crystal  case  theory  remark  binding-energy shift of the Se 3d photoemission peak from its position in the defect-free material [eV]  initial-state Se 3d binding-energy shift with respect to the pristine crystal [eV]  final-state term of the Se 3d CLS (referenced to the defect-free bulk) [eV]
cubic zinc(II) selenide  (H<sub>i</sub>–V<sub>Se</sub>) defect complex, charge +1, atom: Se with 4 Zn at 2.37 to 2.49 Å, 4.0 Å from the defect  r2SCAN ΔSCF  such values missed their lab check, which had only other elements  0.48  0.48  0.00